Computed values

Crystal & Case & Functional & Remark & Result \\
\hline
low-cristobalite SiO2(101) (single-silanol coverage: 4.9 nm⁻²) & band of the umbrella of CH3 bonded to Hf (one mode per cell) at the reacting site after the step O-H* + Hf(MeCp)2Me(OMe) → O-Hf(MeCp)2Me* + MeOH, lateral cell size 1.6 nm² & r2SCAN+rVV10 & not checked against measurements; the product may have lower forms & surface-normal component of the infrared intensity per cell 0.1 km/mol \\
2×1-reconstructed (100) face of silicon with one hydrogen atom chemisorbed on every dimer atom & band of the antisymmetric deformation of CH3 bonded to Al (4 modes per cell) at the reacting site after the step Si-H* + AlMe3 → Si-AlMe2* + CH4, lateral cell size 1.2 nm² & DFT (PBEsol) & not checked against measurements; the product may have lower forms & surface-normal component of the infrared intensity per cell 4.7 km/mol \\
NH2/NH-terminated β-Si3N4(0001) (6.0 NH2 nm⁻², 6.0 NH nm⁻²) & band of the antisymmetric C-H stretch of CH3 bonded to N (the lower in wavenumber of 2 such; 2 modes per cell) at the reacting site before the step N-Hf(NH2)(NEtMe)2* + NH3 → N-Hf(NH2)2(NEtMe)* + HNEtMe (earlier: Hf(NEtMe)4 binds at N-H and loses NEtMe as HNEtMe, then NH3 replaces the grafted group's NEtMe with NH2, releasing HNEtMe), lateral cell size 1.5 nm² & DFT (PBEsol) & not checked against measurements; rough, from few k-points & IIR per cell (in-plane, x + y) 57 km/mol \\
a-InGaZnO4 surface at a coverage of 6.9 OH/nm² & band of the Ga-O stretch of OH bonded to Ga (the higher in wavenumber of 2 such; one mode per cell) at the reacting site before the step O-H* + MoO2Cl2 → O-MoO2Cl* + HCl, lateral cell size 1.2 nm² & DFT (PBEsol) & not checked against measurements; one small patch, and a learned potential made the glass; rough, from few k-points & IIR per cell (in-plane, x + y) 82 km/mol \\